Calculated properties

| formula | symmetry | system | method | remark | result |
|---|---|---|---|---|---|
| orthorhombic MoWGe2Si2 | Amm2 | +1% biaxial strain in the (001) plane | LDA | doubtful | N(E) within ~0.2 eV of EF 0.135 states/eV per atom |
| orthorhombic NbZr2HfO8 | Pmm2 | +1.6% uniaxial strain along [001] | PBE | - | lattice parameter a 3.595 angstrom; unit-cell edge length b 3.596 angstrom; lattice constant c 10.60 angstrom; density 7.049 g/cm³; avg. NN distance rNN 2.059 angstrom; min. Hf–1NN distance 2.060 angstrom |